Simulation summary

crystal; space group; system; functional; result
Si2N2O; Cmc21; N on O's site, charge -1, Cs symmetry; HSE06 at r2SCAN's lattice; mean separation of the defect's nitrogen atom from 2 neighbouring silicon atoms 1.615 Å
quartz (SiO2); P3221; defect pair of N on the O site and S on the O site, charge state 0, C1 symmetry; RPBE at r2SCAN's lattice; mean separation of the defect's nitrogen atom from 2 neighbouring silicon atoms 1.686 Å
diamond cubic Si; Fd-3m; interstitial N, charge -1, C2 symmetry; r2SCAN; "mean N–Si distance over 2 neighbors of the defect N atom in a 64-site cell with one k-point 1.645 Å; total magnetic moment (spin contribution) 0 μB"